First-principles data

## Pt5ScSb (P4/mmm, #123), +1.2% strain applied along the [100] axis
LAK results
density of states within about 0.2 eV of the Fermi energy: 0.154 states/eV per atom

## titanium diselenide (TiSe2) (R-3m, #166)
r2SCAN+rVV10 results
remark: doubtful: the average over energy may be far from the value at the Fermi level itself, and can even change the other way
density of states within about 0.2 eV of the Fermi energy: 0.222 states/eV per atom

## Cd3N2 (R-3c)
HSE06 results
density of states within about 0.2 eV of the Fermi energy: 0.076 states/eV per atom

## manganese(II) selenide (MnSe) (P-3m1, #164)
rev-vdW-DF2 results
remark: not the ground state
density of states within about 0.2 eV of the Fermi energy: 0.807 states/eV per atom
⟨vF⟩: 2.958 10⁵ m/s
spin polarization around the Fermi energy: 24.25 %
arithmetic mean of the Voigt and Reuss shear moduli: 9.64 GPa
isotropic Young's modulus in the Voigt–Reuss–Hill (VRH) scheme: 26.36 GPa
single-crystal elastic constant C11: 70.30 GPa